gas-phase dissociation Hf(OMe)4⁺ → Hf(OMe)3 + OCH3⁺ (rearranged); ωB97M-V//ωB97X-D3(BJ) (remark: not checked against measurements); dissociation energy at 0 K 3.13 eV
clean silicon (001) surface with a 2×1 reconstruction, reaction Sb (second layer) + Si (top layer) → Sb (top layer) + Si (second layer) (direct exchange between the top two layers; the two bonded atoms swap places directly, with no adatom or vacancy to help), 2.36 nm² cell; HSE06-D3(BJ)//r2SCAN+rVV10 (remark: not checked against measurements; a bare dimer is flat rather than buckled in some state; its electronic state is in doubt); reaction energy (ΔE_rxn) -1.15 eV